Calculated properties

1. Pt₃Cu₂ (No. 166): r²SCAN R at λ = 450 nm 62 %, R at λ = 550 nm 66 %, R at λ = 633 nm 71 %, R at λ = 650 nm 72 %
2. CuPtAsS₂ (No. 36): r²SCAN R at λ = 450 nm 42 %, R at λ = 550 nm 41 %, R at λ = 633 nm 44 %, R at λ = 650 nm 45 %
3. Ti₃MoAl (No. 63): r²SCAN R at λ = 450 nm 52 %, R at λ = 550 nm 58 %, R at λ = 633 nm 60 %, R at λ = 650 nm 61 %
4. PtVS₂ (No. 166): r²SCAN R at λ = 450 nm 48 %, R at λ = 550 nm 54 %, R at λ = 633 nm 56 %, R at λ = 650 nm 56 %
5. TaNiAu (No. 12): r²SCAN R at λ = 450 nm 56 %, R at λ = 550 nm 51 %, R at λ = 633 nm 52 %, R at λ = 650 nm 52 %
6. HfPd₁₂In₃ (No. 123): r²SCAN R at λ = 450 nm 56 %, R at λ = 550 nm 66 %, R at λ = 633 nm 64 %, R at λ = 650 nm 63 %
7. MgNi5Al4 (P4/mmm): r²SCAN R at λ = 450 nm 49 %, R at λ = 550 nm 39 %, R at λ = 633 nm 42 %, R at λ = 650 nm 45 %
8. Ca₂MgAu₄Sn₃ (No. 115): r²SCAN R at λ = 450 nm 52 %, R at λ = 550 nm 49 %, R at λ = 633 nm 55 %, R at λ = 650 nm 54 %